| formula | space group | case | functional | remark | result |
|---|---|---|---|---|---|
| rhombohedral TiTe2 | R-3m, no. 166 | atomically thin sheet, 2 monolayers | r2SCAN | - | density of states within about 0.2 eV of the Fermi level 0.406 states/eV per atom |
| monoclinic InAl3P2As2 | Pm, no. 6 | neutral phosphorus self-interstitial (P_i), 32-atom host supercell | B3PW91 | doubtful: a missing or small moment may come from starting with too little spin, or none | calculated widest gap near the Fermi level 0.730 eV; calculated gap between filled and empty levels 0.000 eV; net spin moment of the cell 0.000 μB; largest spin moment on one atom 0.000 μB |
| tetragonal ScHfCoZn | P4mm, no. 99 | - | PET-OMat-S (machine-learned potential) | - | shear modulus (Hill average) 44.55 GPa; Young's modulus (Hill average) 116.2 GPa; elastic constant C11 148.4 GPa; elastic constant C12 68.09 GPa; elastic constant C13 77.03 GPa; elastic constant C33 149.1 GPa |
| triclinic In5AlP3As3 | P1, no. 1 | substitutional antimony on the phosphorus site (Sb_P) (site 3 of 3), site fraction 1/6 | HSE06 | doubtful: it includes the strain energy of another functional's geometry | substitution energy 0.69 eV |
| tetragonal Zr2TiNbN4(110) surface | P4mm, no. 99 | slab thickness = 11.1 Å | r2SCAN+SOC | - | calculated band gap 0.00 eV |
| hexagonal K3Bi(0001) surface | P63/mmc, no. 194 | slab thickness = 16.3 Å | r2SCAN | - | electron affinity 1.85 eV |
| orthorhombic Mg2CdS2Se(010) surface | Cmc21, no. 36 | slab thickness = 3.6 Å | HSE06 | - | calculated smallest direct gap 3.965 eV |
| monoclinic Sn2Te5(010) surface | C2/m, no. 12 | slab thickness = 6.4 Å | PBEsol | - | ionization potential 4.32 eV |
| hexagonal PtAs(10-10) surface | P63/mmc, no. 194 | slab thickness = 13.4 Å | r2SCAN+D3(BJ) | doubtful: it includes the strain energy of another functional's geometry | surface energy 0.95 J/m2 |
| monoclinic LaZrTe3 | C2/m, no. 12 | - | PBEsol | - | density of states within about 0.2 eV of the Fermi level 0.614 states/eV per atom; shear modulus (Hill average) 32.06 GPa; Young's modulus (Hill average) 79.11 GPa; Poisson's ratio (Hill average) 0.234; longitudinal speed of sound in a polycrystal 3.668 km/s; transverse speed of sound in a polycrystal 2.162 km/s |
| cubic Ti6Ru7Al16 | Fm-3m, no. 225 | neutral titanium monovacancy (V_Ti), 29-atom simulation cell, with respect to the elemental phases | PBEsol | - | formation energy 1.74 eV |
| Ta2WAl | P4/mmm | neutral Ta-on-W antisite, 32-atom cell | LDA | - | density of states within about 0.4 eV of the Fermi level 0.607 states/eV per atom |
| tetragonal Y2VPO8 | I-4m2, no. 119 | substitutional nitrogen on the phosphorus site (N_P), site fraction 1/4 | PBEsol | - | substitution energy 9.61 eV |
| Au7Ag2 | P-31m | - | EAM (force field) | - | volume 16.9 Å³/atom |
| Ca4Mg2Pd5AuAs8 | P-42m | far pair | r2SCAN | - | density of states within about 0.4 eV of the Fermi level 0.337 states/eV per atom; interaction energy of the pair (negative for attraction) 0.012 eV |
| MgZn2O3 | - | (10-10) film, about 10 Å thick ({211} on the underlying cubic axes) | r2SCAN | - | electron affinity 5.12 eV |